DFT results

We ran r2SCAN+rVV10 on C9H13NO6 [P2_1, No. 4] and found that its nearest-neighbour bond length d(H–O) is 1.00 Å, its nearest-neighbour bond length d(C–H) is 1.08 Å, its nearest-neighbour bond length d(C–O) is 1.21 Å and its nearest-neighbour bond length d(C–N) is 1.39 Å.

When SrMn(SeO3)2 [P21/c] is calculated with r2SCAN+U, the magnitude of e²qQ/h at the Mn site is 27.3 MHz and the position of the highest-frequency peak in the manganese NQR spectrum is 8.07 MHz.

When CaNi2Sn [Pmma] is calculated with DFT-r2SCAN, the unscreened plasma frequency is 4.09 eV, the root mean square (RMS) electron velocity on the Fermi surface is 3.77 ×10⁵ m/s, the ρ0λ product is 12.5 ×10⁻¹⁶ Ω m², the plasma frequency along the direction where it is lowest is 3.95 eV, the ωp,max is 4.28 eV and the best-axis ρλ is 10.4 ×10⁻¹⁶ Ω m².

When Sc2WRu3 [Cmmm, No. 65] is calculated with DFT-r2SCAN, the nearest-neighbour bond length d(W–Ru) is 2.63 Å and the nearest-neighbour bond length d(Sc–Ru) is 2.73 Å.

We ran DFT-r2SCAN on PdInGa3 [P21/m] and found that its unscreened Drude plasma frequency ħω_p is 6.05 eV, its minimum unscreened ħω_p over polarizations is 4.37 eV, its lowest plasmon energy is 13.69 eV, its negative of the ratio of the real to the imaginary part of the permittivity at 633 nm is 0.65, its solar absorptance at zero transmittance is 24 % and its luminous transmittance T_lum for a 10 nm thin film is 12 %.

When the 119Sn nuclear gamma resonance (NGR) spectrum of InSnF3 [Cm, No. 8] is calculated with r2SCAN+rVV10, the isomeric shift of Sn referred to CaSnO3 or SnO2 is 3.12 mm/s, the quadrupolar splitting for Sn is 1.79 mm/s, the Sn-site Vzz is -21.5 ×10²¹ V/m² and the asymmetry parameter η of the Sn EFG tensor is 0.13.

We ran DFT-r2SCAN on ScMg4Zn5 [P4/mmm] and found that its ε2 at 3 eV excluding the intraband (Drude) term is 12 and its ε2 at 5 eV excluding the intraband (Drude) term is 2.5.

We ran DFT-r2SCAN on MnFe15 [Pm-3m, No. 221] and found that its optical reflectivity R at 450 nm is 52 %, its optical reflectivity R at 550 nm is 55 %, its optical reflectivity R at 633 nm is 60 % and its optical reflectivity R at 650 nm is 61 %.

When Au2Se3 [C2/c] is calculated with r2SCAN+rVV10 shifted to the HSE06 gap, the theoretical absorption onset relative to the band gap is 0.15 eV, the E_onset (direct absorption, α = 10/μm) is 0.85 eV, the direct optical absorption coefficient α at λ = 589 nm is 52 per μm and the maximum theoretical PV efficiency for a 0.5-micrometer-thick absorber (direct absorption only) is 11.8 %.

When NaLi2InCl6 [R3, No. 146] is calculated with r2SCAN shifted to the HSE06 gap, the E_onset (direct absorption, α = 1/μm) is 5.15 eV, the theoretical absorption onset relative to the band gap is 0.04 eV, the E_onset (direct absorption, α = 10/μm) is 5.43 eV, the direct optical absorption coefficient α at λ = 589 nm is 0.00 per μm and the maximum theoretical PV efficiency for a 0.5-micrometer-thick absorber (direct absorption only) is 0.0 %.

When Sr2YBiCu2O7 [Ima2] is calculated with DFT-r2SCAN, the net magnetization is 0.00 Bohr magnetons per atom.

We ran r2SCAN+rVV10 on ordered InAs0.25P0.75 [Amm2, No. 38] and found that its occupied As 4p band center relative to the valence band maximum is -2.41 eV, its per-atom electron population of the occupied P(3p) states is 3.8 and its occupied P 3p band center relative to the valence band maximum is -2.69 eV.

When NiC6N2H4Br2 [Pmc2_1, No. 26] is calculated with r2SCAN+rVV10, the Ni-site Vzz is -5.88 ×10²¹ V/m², the asymmetry parameter η of the Ni EFG tensor is 0.04, the magnitude of e²qQ/h at the Ni site is 23.0 MHz and the position of the highest-frequency peak in the nickel NQR spectrum is 11.5 MHz.

When Ca2NiIr2 [Immm, No. 71] is calculated with DFT-r2SCAN, the bulk modulus is 110 GPa.

We ran r2SCAN+U shifted to the HSE06 gap on V4O3F9 [P1, No. 1] and found that its refractive index in the long-wavelength limit is 1.92, its optical dielectric constant is 3.70, its n at 589 nm is 2.09, its zero-frequency electronic birefringence Δn(0) is 0.295, its birefringence (λ = 589 nm) is 0.451 and its E_onset (direct absorption, α = 1/μm) is 2.56 eV.

We ran DFT-r2SCAN on the 121Sb nuclear gamma resonance (NGR) spectrum of TlUSbO6 [Imma, No. 74] and found that its antimony isomer shift referenced to InSb is 8.37 mm/s, its e²qQ for Sb is 0.95 mm/s, its Sb-site Vzz is -2.16 ×10²¹ V/m² and its asymmetry parameter η of the Sb EFG tensor is 0.82.

We ran DFT-r2SCAN on ScNbSb [I4/mmm, No. 139] and found that its mean atoms-in-molecules (AIM) basin volume for Sc is 12.3 Å³, its mean atoms-in-molecules (AIM) basin volume for Nb is 18.8 Å³ and its mean atoms-in-molecules (AIM) basin volume for Sb is 32.5 Å³.

We ran DFT-r2SCAN on Ti3Pt [Pm-3n, No. 223] and found that its shortest Ti–Ti bond length is 2.52 Å and its nearest-neighbour bond length d(Ti–Pt) is 2.81 Å.

We ran DFT-r2SCAN on BaMgAu4Zn2 [R-3m] and found that its shear modulus is 19.6 GPa, its elastic modulus is 53.3 GPa, its Poisson's ratio (μ) is 0.36, its density is 10.7 g/cm^3, its bulk modulus of elasticity is 60.6 GPa and its Ranganathan–Ostoja-Starzewski anisotropy index is 2.3.

When SrCaCuSb2 [Cmc2_1, No. 36] is calculated with r2SCAN+rVV10, the nearest-neighbour bond length d(Cu–Sb) is 2.65 Å, the nearest-neighbour bond length d(Ca–Cu) is 3.06 Å and the nearest-neighbour bond length d(Sr–Sb) is 3.29 Å.

When Ni6AlGe [P4/mmm, No. 123] is calculated with DFT-r2SCAN, the Al-site Vzz is -0.03 ×10²¹ V/m², the Ge-site Vzz is -0.43 ×10²¹ V/m², the asymmetry parameter η of the Ge EFG tensor is 0.00, the magnitude of e²qQ/h at the Ge site is 2.03 MHz and the position of the highest-frequency peak in the germanium NQR spectrum is 0.338 MHz.

We ran DFT-r2SCAN on Ca4SiP [P4/mmm] and found that its average QTAIM charge of Ca is 1.32 e, its average QTAIM charge of Si is -2.88 e and its average QTAIM charge of P is -2.40 e.

When K3Y3TiSe8 [R-3m, No. 166] is calculated with r2SCAN+rVV10, the splitting of the top two valence bands is 0.00 eV.

When C9H13N3O5 [P2_1, No. 4] is calculated with r2SCAN+rVV10, the formation enthalpy is -0.32 eV per atom.

When C18H24CdN10O6 [P-1, No. 2] is calculated with r2SCAN+rVV10, the electron effective mass for density of states calculations is 17 m₀, the effective density of states in the conduction band at room temperature is 1.8e+21 per cm³, the spacing of the two lowest CBs is 0.01 eV, the effective mass (holes) is 6.4 m₀, the hole density-of-states effective mass is 5.1 m₀ and the Nv at room temperature is 2.9e+20 per cm³.

When GaNbVO6 [P4_2nm, No. 102] is calculated with r2SCAN+U, the average QTAIM charge of Ga is 2.05 e, the average QTAIM charge of Nb is 2.92 e, the average QTAIM charge of V is 2.26 e and the average QTAIM charge of O is -1.20 e.

When Pd2RhSn [I-4m2, No. 119] is calculated with DFT-r2SCAN, the formation enthalpy is -0.37 eV per atom.

When Rb2PdP2 [Cmcm, No. 63] is calculated with r2SCAN+rVV10, the electron effective mass for density of states calculations is 3.1 m₀, the effective density of states in the conduction band at room temperature is 1.4e+20 per cm³, the spacing of the two lowest CBs is 0.12 eV, the effective mass (holes) is 0.86 m₀, the hole density-of-states effective mass is 4.3 m₀ and the Nv at room temperature is 2.2e+20 per cm³.

When Ti4CoPd [P4/mmm, No. 123] is calculated with DFT-r2SCAN (remark: metallic, and in good metals electrons carry most of the heat), the K/μ is 2.17, the longitudinal sound velocity vL is 6.02 km/s, the transverse elastic wave velocity vt is 3.22 km/s, the mean sound velocity vm is 3.59 km/s, the Debye temperature (ΘD) is 432 K and the κL,min is 1.1 W/m·K.

When MgNi(TeO3)2 [C2/c, No. 15] is calculated with DFT-HSE06, the theoretical band-gap energy is 3.81 eV.

We ran DFT-r2SCAN on VNi12As3 [P4/mmm, No. 123] and found that its net magnetization is 0.21 Bohr magnetons per atom.

When C14H14CuN2O6 [P-1, No. 2] is calculated with r2SCAN+rVV10, the net magnetization is 0.03 Bohr magnetons per atom.